First-principles data

Task: estimate the DFT (PBEsol) result for ordered Sb2SeS0.5Te1.5 (Cm) (remark: doubtful: the cell and its end members may not have kept one structure).
Answer: energy of mixing from Sb4S3Te3 and Sb4Se3Te3 in the Cm structure 16.73 meV/atom